Simulation summary

Formula  Space group  Method  Result
AgPdLaGe2  I-4m2  r²SCAN  ΔH_f -0.69 eV atom⁻¹
ZnCu6Y2  P-3m1  r²SCAN  reflectance at 450 nm 54 %; reflectance at 550 nm 64 %; reflectance at 633 nm 71 %; reflectance at 650 nm 73 %